Computed values

zirconium ditelluride (#166), at 3 gigapascals by LDA => average volume per atom 27.6 Å^3/atom
MnInAl (#47) by PBEsol => average volume per atom 18.0 Å^3/atom
Mg3Be3Se4Te2 (#156) by r²SCANh => average volume per atom 23.6 Å^3/atom
RbLiNa2SeS (#44) by r²SCAN+SOC => average volume per atom 26.7 Å^3/atom
CuInZrSe3 (#11) by PBEsol => average volume per atom 23.1 Å^3/atom
Y2SiTe (#141) by r2SCAN => average volume per atom 27.5 Å^3/atom
Ba2MgIn3 (#8), at 1 gigapascals by MACE-MPA-0 (machine-learned potential) => average volume per atom 32.1 Å^3/atom
BaAg2SiS2Te2 (C2), +1.6% biaxial strain in the (001) plane by r2SCAN => average volume per atom 28.4 Å^3/atom
BiSbAs2 (#160), under uniaxial strain of -0.5% in the [1-100] direction by optPBE-vdW => average volume per atom 30.0 Å^3/atom
RhBiS (#198) by r2SCAN => average volume per atom 19.7 Å^3/atom
CaAl2Te4 (#97) by BEEF-vdW => average volume per atom 33.1 Å^3/atom
HfRu2P2 (#139) by PET-MAD-S 1.6 (machine-learned potential) => average volume per atom 14.4 Å^3/atom
Ti4Ta4SiGe3 (Amm2) by HSE06 => average volume per atom 16.8 Å^3/atom
Cd2Hg3Te5 (R3m), -2% biaxial strain in the (0001) plane by optB88-vdW => average volume per atom 36.2 Å^3/atom
Hg4ZnS5 (I-4m2), -0.5% uniaxial strain along [100] by PBEsol => average volume per atom 24.0 Å^3/atom
GaAl3As2PSb (#6), under biaxial strain of +0.5% in the (001) plane by GFN1-xTB (tight binding) => average volume per atom 23.1 Å^3/atom